a-InGaZnO (In:Ga:Zn = 2:2:1), O atom (bonded to 1 In and 2 Ga; 3.14 Å from the defect) at interstitial H (charge -1; as H on metal; nearest metals In at 1.7 Å, In at 3.1 Å, In at 3.2 Å, Ga at 3.4 Å and Ga at 3.5 Å) by r2SCAN (remark: not checked against measurements; a learned potential made the glass; usually not the lowest form at this charge; includes a lasting rearrangement of the glass; without the cell's charged background, about 0.2 eV higher per unit of positive charge; with the core hole its sign may differ) => initial-state contribution to the O 1s binding energy shift from the average over O atoms in the defect-free film 0.33 eV, O 1s BE shift (initial state only, same atom, defective minus pristine) -0.21 eV
amorphous In-Ga mixed oxide with a molar In-to-Ga ratio of 1:2, O atom (bonded to 2 In and 1 Ga; 3.51 Å from the defect) at an O vacancy (charge +2; the missing O was bonded to 1 In and 2 Ga; nearest metals Ga at 1.8 Å, Ga at 2.2 Å, In at 2.7 Å, Ga at 3.5 Å and Ga at 3.5 Å) by r2SCAN (remark: not checked against measurements; a learned potential made the glass; includes a lasting rearrangement of the glass; without the cell's charged background, about 0.2 eV higher per unit of positive charge; with the core hole its sign may differ) => initial-state contribution to the O 1s binding energy shift from the average over O atoms in the defect-free film -0.43 eV, O 1s BE shift (initial state only, same atom, defective minus pristine) 0.68 eV
a-InGaZnO (In:Ga:Zn = 2:1:2), O atom (bonded to 3 In; 3.44 Å from the defect) at interstitial H (charge +1; as a hydroxyl; nearest metals In at 2.5 Å, Zn at 2.7 Å, In at 2.8 Å, Ga at 2.9 Å and In at 3.1 Å) by r2SCAN (remark: not checked against measurements; a learned potential made the glass; without the cell's charged background, about 0.2 eV higher per unit of positive charge; with the core hole its sign may differ) => initial-state contribution to the O 1s binding energy shift from the average over O atoms in the defect-free film -0.29 eV, O 1s BE shift (initial state only, same atom, defective minus pristine) 0.01 eV
a-InGaZnO (In:Ga:Zn = 10:1:1), O atom (bonded to 4 In; 2.68 Å from the defect) at an O vacancy holding one H (charge -1; as H on metal; the missing O was bonded to 4 In; nearest metals In at 1.7 Å, In at 1.9 Å, In at 2.2 Å, In at 3.1 Å and In at 3.7 Å) by r2SCAN (remark: not checked against measurements; a learned potential made the glass; it may ionize in a larger cell; metals trap two of the electrons, and in HSE06 such forms are almost never as stable as charge +1; without the cell's charged background, about 0.2 eV higher per unit of positive charge; with the core hole its sign may differ) => initial-state contribution to the O 1s binding energy shift from the average over O atoms in the defect-free film 0.07 eV, O 1s BE shift (initial state only, same atom, defective minus pristine) -0.02 eV
a-InGaZnO$_{4}$ (low density, 4.75 g/cc), O atom (bonded to 2 Ga and 1 Zn; 3.29 Å from the defect) at an O vacancy holding two H (charge +2; as one H on metal and a hydroxyl; the missing O was bonded to 1 Ga and 2 Zn; nearest metals Ga at 1.8 Å, Zn at 2.5 Å, Zn at 2.8 Å, In at 3.1 Å and Ga at 3.7 Å) by r2SCAN (remark: not checked against measurements; a learned potential made the glass; without the cell's charged background, about 0.2 eV higher per unit of positive charge; with the core hole its sign may differ) => initial-state contribution to the O 1s binding energy shift from the average over O atoms in the defect-free film 0.14 eV, O 1s BE shift (initial state only, same atom, defective minus pristine) 0.09 eV
a-InGaZnO (In:Ga:Zn = 3:1:2), O atom (bonded to 1 In and 2 Zn; to 1 In and 3 Zn without the defect; 1.45 Å from the defect) at interstitial H (charge +1; as a hydroxyl; nearest metals Zn at 2.3 Å, Zn at 2.4 Å, In at 2.6 Å, In at 2.6 Å and In at 2.8 Å) by r2SCAN (remark: not checked against measurements; a learned potential made the glass; without the cell's charged background, about 0.2 eV higher per unit of positive charge; with the core hole its sign may differ) => initial-state contribution to the O 1s binding energy shift from the average over O atoms in the defect-free film -0.01 eV, O 1s BE shift (initial state only, same atom, defective minus pristine) -0.28 eV
a-InGaZnO (In:Ga:Zn = 4:2:3), O atom (bonded to 2 In, 1 Ga and 1 Zn; 3.51 Å from the defect) at an O vacancy holding one H (charge +1; as H on metal; the missing O was bonded to 1 In, 1 Ga and 2 Zn; nearest metals Zn at 1.9 Å, Zn at 2.0 Å, Ga at 2.9 Å, Ga at 3.0 Å and In at 3.7 Å) by r2SCAN (remark: not checked against measurements; a learned potential made the glass; includes a lasting rearrangement of the glass; without the cell's charged background, about 0.2 eV higher per unit of positive charge; with the core hole its sign may differ) => initial-state contribution to the O 1s binding energy shift from the average over O atoms in the defect-free film 0.44 eV, O 1s BE shift (initial state only, same atom, defective minus pristine) -0.03 eV
amorphous Ga-Zn mixed oxide with a molar Ga-to-Zn ratio of 1:5, interstitial H (charge -1) by r2SCAN (remark: not checked against measurements; a learned potential made the glass; without the cell's charged background, about 0.2 eV higher per unit of positive charge; with the core hole its sign may differ; some sites include a lasting rearrangement of the glass; most sites probably have a lower form) => initial-state O 1s binding energy shift (averaged over O atoms within 4 Å of the defect, relative to the same atoms in the defect-free structure, mean of 8 sites) -0.15 eV, initial-state O 1s core-electron binding energy shift (ΔCEBE) from the same atoms in the defect-free host, averaged over O within 4 Å of the defect, minimum of 8 sites sampled -0.24 eV, initial-state O 1s core-electron binding energy shift (ΔCEBE) from the same atoms in the defect-free host, averaged over O within 4 Å of the defect, maximum of 8 sites sampled -0.06 eV
amorphous In-Zn mixed oxide with a molar In-to-Zn ratio of 1:5, O atom (of a hydroxyl; neighbours Zn at 1.97 Å (which has 5 O), Zn at 2.03 Å (5 O), Zn at 2.10 Å (5 O); H at 0.969 Å; 0.97 Å from the defect) at interstitial H (charge +1; as a hydroxyl; nearest metals Zn at 2.4 Å, Zn at 2.5 Å, Zn at 2.6 Å, Zn at 2.6 Å and Zn at 2.7 Å) by r2SCAN (remark: not checked against measurements; a learned potential made the glass; includes a lasting rearrangement of the glass; without the cell's charged background, about 0.2 eV higher per unit of positive charge; with the core hole its sign may differ) => initial-state contribution to the O 1s binding energy shift from the average over O atoms in the defect-free film 0.50 eV, O 1s BE shift (initial state only, same atom, defective minus pristine) 1.03 eV
a-InGaZnO (In:Ga:Zn = 1:3:2), O atom (bonded to 2 Ga and 2 Zn; 3.18 Å from the defect) at interstitial H (charge -1; as H on metal; nearest metals Zn at 1.6 Å, Ga at 1.8 Å, Zn at 2.8 Å, Zn at 2.9 Å and Ga at 2.9 Å) by r2SCAN (remark: not checked against measurements; a learned potential made the glass; usually not the lowest form at this charge; without the cell's charged background, about 0.2 eV higher per unit of positive charge; with the core hole its sign may differ) => initial-state contribution to the O 1s binding energy shift from the average over O atoms in the defect-free film 0.15 eV, O 1s BE shift (initial state only, same atom, defective minus pristine) 0.10 eV
amorphous In-Zn mixed oxide with a molar In-to-Zn ratio of 1:3, O atom (bonded to 1 In and 3 Zn; 3.63 Å from the defect) at interstitial H (charge -1; as H on metal; nearest metals Zn at 1.6 Å, Zn at 1.9 Å, In at 2.7 Å, Zn at 2.9 Å and Zn at 2.9 Å) by r2SCAN (remark: not checked against measurements; a learned potential made the glass; usually not the lowest form at this charge; includes a lasting rearrangement of the glass; without the cell's charged background, about 0.2 eV higher per unit of positive charge; with the core hole its sign may differ) => initial-state contribution to the O 1s binding energy shift from the average over O atoms in the defect-free film -0.17 eV, O 1s BE shift (initial state only, same atom, defective minus pristine) 0.01 eV
amorphous In-Ga-Zn oxide (In:Ga:Zn = 2:1:1), O atom (bonded to 3 In; 3.12 Å from the defect) at an O vacancy holding one H (charge +1; as H on metal; the missing O was bonded to 4 In; nearest metals In at 2.0 Å, In at 2.3 Å, In at 2.5 Å, In at 2.7 Å and In at 3.6 Å) by r2SCAN (remark: not checked against measurements; a learned potential made the glass; without the cell's charged background, about 0.2 eV higher per unit of positive charge; with the core hole its sign may differ) => initial-state contribution to the O 1s binding energy shift from the average over O atoms in the defect-free film -0.23 eV, O 1s BE shift (initial state only, same atom, defective minus pristine) 0.13 eV